Computed values

ZnRhSi2 [P4/nmm], +1.5% uniaxial strain along [010] / DFT (r2SCAN) / unit cell dimension c 9.139 Å / mass density 6.387 g/cm³ / mean nearest-neighbour (NN) spacing 2.442 Å / minimum first-shell coordination distance d_min of Rh 2.385 Å / largest Rh–ligand distance in the first coordination shell 2.709 Å / strain averaged over the two transverse directions -0.491 %
tetragonal Mo2Au [I4/mmm, tetragonal], at 20 gigapascals / DFT (r2SCAN) / unit-cell parameter a 2.624 Å / unit cell dimension c 13.10 Å / mass density 14.32 g/cm³ / mean nearest-neighbour (NN) spacing 2.624 Å / minimum first-shell coordination distance d_min of Au 2.624 Å / largest Au–ligand distance in the first coordination shell 2.859 Å
orthorhombic LaAuTe2 [Pnnm, orthorhombic] / DFT (r2SCAN) / ΔE_f -1.2 eV per atom
orthorhombic Os3O6Br5Cl [Fmm2, orthorhombic], under uniaxial strain of +2% in the [100] direction / r²SCAN+D3(BJ) / unit-cell parameter a 5.352 Å / lattice constant b 15.52 Å / unit cell dimension c 14.83 Å / mass density 5.942 g/cm³ / mean nearest-neighbour (NN) spacing 2.104 Å / minimum first-shell coordination distance d_min of O 1.860 Å
monoclinic Rb6GaBAs4 [C2, monoclinic] / DFT-PBEsol (remark: doubtful) / hole conductivity effective mass (directional harmonic mean) 2.502 m₀
cubic FeRhPdGa [F-43m, cubic] / DFT-PBEsol / net magnetic moment μ 0.8 Bohr magnetons per atom
PbGeO3 [Pmmn] / HSE06+BSE / 50th-percentile optical transition energy 6.549 eV
CsKMoBr6 [F-43m] / DFT (r2SCAN) / mean density of states in a window of roughly ±0.2 eV centred on E_F 0.653 states/eV per atom / spin polarization near the Fermi level 100 % / largest atomic spin magnetic moment 1.812 μB